Simulation summary

Q: What does r²SCAN+rVV10 give for orthorhombic PdCs2I3Cl (Amm2)?
A: The density is 4.20 g/cm³, the energy above competing phases is 42 meV/atom and the cohesive energy is 2.93 eV/atom.

Task: estimate the r2SCAN result for Na6LiS3Br (P63mc).
Answer: density 2.20 g/cm³, energy above competing phases 52 meV/atom and cohesive energy 3.01 eV/atom

Q: What does r2SCAN give for AlNbO4 (F-43m)?
A: The density is 2.16 g/cm³ and the cohesive energy is 6.54 eV/atom.

Task: estimate the PBE result for rhombohedral Al5Co9Ti3Sc2 (R3m).
Answer: density 5.96 g/cm³, energy above competing phases 35 meV/atom, cohesive energy 5.09 eV/atom and states at Fermi level 0.15 per eV per atom

Q: What does r2SCAN give for Ra2FeMoO6 (P63mc)?
A: The density is 8.10 g/cm³ and the cohesive energy is 5.50 eV/atom.

Task: estimate the r2SCAN result for rhombohedral Ag2Mg15Ca2 (R-3m).
Answer: density 2.41 g/cm³, energy above competing phases 81 meV/atom, cohesive energy 1.89 eV/atom and states at Fermi level 0.47 per eV per atom

Q: What does r²SCAN+U give for trigonal iron dioxide (FeO2) (P-31m)?
A: The density is 5.00 g/cm³, the energy above competing phases is 214 meV/atom and the states at Fermi level is 0.28 per eV per atom.

Q: What does r2SCAN give for cubic AgCs3F4 (Pm-3m)?
A: The density is 4.97 g/cm³, the energy above competing phases is 153 meV/atom and the cohesive energy is 3.35 eV/atom.

Q: What does r²SCAN+rVV10 give for rhombohedral CrScN2 (R-3m)?
A: The density is 5.24 g/cm³, the energy above competing phases is -23 meV/atom and the cohesive energy is 6.01 eV/atom.

Q: What does r²SCAN+rVV10 give for orthorhombic Zn5Ir2Co (Pbam)?
A: The density is 12.19 g/cm³, the energy above competing phases is 79 meV/atom, the cohesive energy is 3.73 eV/atom and the states at Fermi level is 0.35 per eV per atom.

Q: What does PBE give for orthorhombic CuLaS2 (Pnma)?
A: The density is 4.69 g/cm³, the energy above competing phases is 51 meV/atom and the cohesive energy is 4.89 eV/atom.
Experimentally, CuLaS2 (monoclinic, P21/c) has a density of 5.3 g/cm³ (single crystal, X-ray density).

Q: What does r2SCAN give for delafossite-type NbCuN2?
A: The density is 6.18 g/cm³, the energy above competing phases is 137 meV/atom and the cohesive energy is 5.56 eV/atom.

Q: What does r²SCAN+rVV10 give for rhombohedral SnNi3SbS2 (R-3m) (non-spin-polarized)?
A: The density is 6.96 g/cm³, the cohesive energy is 4.23 eV/atom and the states at Fermi level is 0.33 per eV per atom.

Q: What does r2SCAN give for T′-lanthanum copper oxide (I4/mmm)?
A: The density is 6.69 g/cm³, the energy above competing phases is -8 meV/atom and the cohesive energy is 6.18 eV/atom.
In experiments on La2CuO4 (Cmce), the density is 7.03 g/cm³ (single crystal, annealed in N2).

Task: estimate the r2SCAN result for Mn2RuP2 (P-4m2).
Answer: density 6.77 g/cm³, cohesive energy 4.44 eV/atom and states at Fermi level 0.364 per eV per atom

Task: estimate the r2SCAN result for rhombohedral CuLi3S2 (R3m).
Answer: density 2.80 g/cm³, energy above competing phases 18 meV/atom and cohesive energy 3.59 eV/atom

Task: estimate the r2SCAN result for trigonal GaCo4Mn (P3m1).
Answer: density 8.60 g/cm³, energy above competing phases -12 meV/atom, cohesive energy 4.33 eV/atom and states at Fermi level 0.21 per eV per atom

Q: What does PBE give for LiYPtPb (F-43m)?
A: The density is 10.31 g/cm³, the cohesive energy is 4.31 eV/atom and the states at Fermi level is 0.01 per eV per atom.

Task: estimate the r2SCAN result for monoclinic VTh2S5 (C2/c).
Answer: density 6.46 g/cm³, energy above competing phases 2 meV/atom and cohesive energy 5.98 eV/atom

Q: What does r2SCAN give for orthorhombic Os2WB (Pnma)?
A: The density is 19.21 g/cm³, the energy above competing phases is 94 meV/atom, the cohesive energy is 7.70 eV/atom and the states at Fermi level is 0.52 per eV per atom.

Task: estimate the r2SCAN result for Hf4Cu2Al (Cmmm).
Answer: density 11.59 g/cm³, cohesive energy 5.45 eV/atom and states at Fermi level 0.90 per eV per atom

Task: estimate the r²SCAN+rVV10 result for tetragonal ThBi2O4F2 (I4/mmm).
Answer: density 9.49 g/cm³ and cohesive energy 5.44 eV/atom

Task: estimate the r2SCAN result for trigonal KSiBO4 (P31c).
Answer: density 2.89 g/cm³, energy above competing phases 25 meV/atom and cohesive energy 6.01 eV/atom

Task: estimate the r2SCAN result for hexagonal Cu2La (P6/mmm).
Answer: density 7.13 g/cm³, energy above competing phases -45 meV/atom, cohesive energy 4.10 eV/atom and states at Fermi level 0.58 per eV per atom